DFT (PBEsol) predicts that ordered BaSe0.5Te0.5 (space group R-3m) has an E_f of -1.92 eV per atom.
PET-OMat-S (machine-learned potential) gives a neutral Cu interstitial in In3As2Sb (space group P-3m1) (24-atom cell, from the pure elements) an energy of formation of 0.04 eV.